DFT results

- CsNO3 (P31): r2SCAN shifted to the HSE06 gap lowest photon energy with direct absorption coefficient α$_{dir}$ ≥ 1 μm⁻¹ 5.59 eV, computed optical absorption onset relative to E$_g$ 0.10 eV, lowest photon energy with direct absorption coefficient α$_{dir}$ ≥ 10 μm⁻¹ 6.88 eV, coefficient of direct absorption for 589 nm light 0.00 per μm, maximum theoretical PV efficiency for a 0.5-micrometer-thick absorber (direct absorption only) 0.0 %
- La$_2$HgI$_6$ (P$\bar{3}$1m): r2SCAN+rVV10 average Bader volume of La 23.3 Å3, average Bader volume of Hg 43.5 Å3, average Bader volume of I 55.1 Å3
- Ca$_2$Ni$_3$CuAs$_4$ (P$\bar{4}$m2): r2SCAN C$_{11}$ 156 GPa, C$_{12}$ 67.5 GPa, C$_{13}$ 81.7 GPa, C$_{33}$ 170 GPa, C$_{44}$ 51.9 GPa, C$_{66}$ 34.0 GPa
- PbAlIO$_6$ (P312): r2SCAN formation energy relative to the convex hull 0.0 meV per atom, cohesive energy 4.17 eV per atom, calculated density 6.27 g cm⁻³, formation energy with SOC -1.372 eV per atom
- Pd8Ga2Sn (Immm): r2SCAN Pd 4d orbital occupancy per atom 9.3, E$_F$-referenced center of mass of the occupied Pd 4d partial DOS -2.84 eV, Ga 4s orbital occupancy per atom 1.2, E$_F$-referenced center of mass of the occupied Ga 4s partial DOS -6.97 eV, Ga 4p orbital occupancy per atom 2.1, E$_F$-referenced center of mass of the occupied Ga 4p partial DOS -3.62 eV
- Sr8Cr3RuO16 (I422): r2SCAN+U K/G 1.69, longitudinal wave velocity 6.68 km s⁻¹, S-wave velocity V$_S$ 3.84 km s⁻¹, Debye-averaged speed of sound 4.26 km s⁻¹, Debye temperature T$_D$ 537 K, minimum lattice thermal conductivity κ$_{min}$ 1.4 W/(m·K)
- HgGeSe (P3m1): GW (G0W0@HSE06) computed minimum vertical gap between the valence and conduction bands 1.71 eV, QP weight at the VBM 0.78, quasiparticle residue at the bottom of the conduction band 0.80, computed band-gap energy (incl. SOC) 0.65 eV, computed smallest direct gap including spin–orbit coupling (SOC) 1.65 eV
- Ti$_2$PdSn (P4/mmm): r2SCAN magnetic moment at the Ti site 0.88 μ_B, magnetic moment at the Pd site 0.09 μ_B
- Ti$_2$V$_2$Ir (I4/mmm): r2SCAN worst-axis ρ$_{0λ}$ 33.5 ×10⁻¹⁶ Ω m²
- ScIr$_5$P (P4/mmm): r2SCAN DOS at the Fermi level 0.68 per eV per atom
- Sr$_2$CeHfAs$_4$ (P2/m): r2SCAN with spin–orbit coupling spin-orbit splitting energy Δ$_0$ of the valence band 0.13 eV, VB spin splitting 0.00 meV, spin-splitting coefficient α$_{VB}$ 0.00 eV Å, spin-orbit-induced spin splitting in the conduction band 0.00 meV, spin-splitting coefficient α$_{CB}$ 0.00 eV Å
- Sn(CH$_3$)$_2$(SCN)$_2$ (Pmmn): r2SCAN+rVV10 d$_{NN}$(C–H) 1.09 angstrom, d$_{NN}$(C–N) 1.18 angstrom, d$_{NN}$(C–S) 1.60 angstrom, d$_{NN}$(Sn–C) 2.11 angstrom
- ScMg$_2$Ni (I4/mmm): r2SCAN λ$_{dip}$ (reflectance) 420 nm, R$_{min}$ at the reflectivity dip 49 %
- CuInBi (F$\bar{4}$3m): r2SCAN Cu 3d orbital occupancy per atom 9.7, E$_F$-referenced center of mass of the occupied Cu 3d partial DOS -3.38 eV, In 5s orbital occupancy per atom 1.4, E$_F$-referenced center of mass of the occupied In 5s partial DOS -5.21 eV, In 5p orbital occupancy per atom 1.9, Bi 6s orbital occupancy per atom 1.8
- Cs$_2$CuNbTe$_4$ (Fddd): r2SCAN+rVV10 mean net atomic charge of Cs from Bader analysis 0.79 e, mean net atomic charge of Cu from Bader analysis 0.15 e, mean net atomic charge of Nb from Bader analysis 1.33 e, mean net atomic charge of Te from Bader analysis -0.76 e
- Ta2RhAu (P4/mmm): r2SCAN Ta 5d orbital occupancy per atom 4.0, E$_F$-referenced center of mass of the occupied Ta 5d partial DOS -2.46 eV, Rh 4d orbital occupancy per atom 8.1, E$_F$-referenced center of mass of the occupied Rh 4d partial DOS -3.26 eV, Au 5d orbital occupancy per atom 9.5, E$_F$-referenced center of mass of the occupied Au 5d partial DOS -5.52 eV